Calculated properties

Calculations on the metal atom (of those within 4 Å) whose 1s level changes most at an O vacancy (charge +2) in amorphous indium-gallium oxide (1:2 In:Ga) with LAK on r2SCAN geometries (remark: such values missed their lab check, which had only other elements; a learned potential made the glass; some sites include a lasting rearrangement of the glass) yield an absolute value of C_Q(¹¹⁵In), averaged over 16 In-occupied sites of 275 MHz, an unsigned quadrupolar coupling C_Q of the ¹¹⁵In nucleus, lowest value among 16 sites where the species is In of 124 MHz, an upper end of the range of ¹¹⁵In C_Q magnitudes at 16 indium sites of 420 MHz and a standard deviation (1σ) of the magnitude of the ¹¹⁵In quadrupolar coupling constant C_Q over 16 In sites of 87 MHz.